Calculated properties

formula & case & functional & remark & result \\
\hline
a-SiO2 slab with 4.1 surface OH per nm² & reaction O-H* + MoOCl4 → O-MoOCl3* + HCl at a full inhibitor layer of ethanol (bound by EtOH + OH* → C2H5O* + H2O; 3.4 per nm²), 1.45 nm² cell & rev-vdW-DF2//r2SCAN+rVV10 & not checked against measurements; one patch of a glass that a learned potential made; the slab has a lower form & transition-state energy (relative to the separated reactants) 1.27 eV; activation barrier (from the adsorbed state) 1.85 eV; shift of the transition-state energy by the inhibitor (inhibited less uninhibited surface, each at its best site) 1.55 eV; reaction energy (from the separated reactants to the adsorbed products) 0.76 eV; reaction energy (from the separated reactants to the separated products) 0.39 eV \\
pristine Ru(0001) & reaction [C6H17N2Si]* + RuCp2 → C5H5* + [C6H17N2Si]Ru(C5H5)* (RuCp2 = bis(cyclopentadienyl)ruthenium) at a full inhibitor layer of bis(dimethylamino)dimethylsilane (bound by SiMe2(NMe2)2 → SiC6H17N2* + ½ H2; 1.9 per nm²), less one molecule per cell,, 1.57 nm² cell & r2SCAN+rVV10 & not checked against measurements; from a constrained structure, not a true saddle & transition-state energy (relative to the separated reactants) 0.49 eV; activation barrier (from the adsorbed state) 1.53 eV \\